Simulation summary

compound; case; theory; remark; reaction energy (from the separated reactants to the product) [eV]
α-cristobalite SiO2(101) with 4.9 single silanols per nm²; "etch step (*O)2HfF2 + HF(g) → (*O)HfF3 + *OH (HF breaking the Hf-O back bond; once the site has reacted with 1 HF; Hf in place of the reacting Si atom; the site also has a dative bond to *OH), 1.63 nm² cell"; rev-vdW-DF2//r2SCAN+rVV10; "not checked against measurements; the path runs on past a lower adduct"; -0.49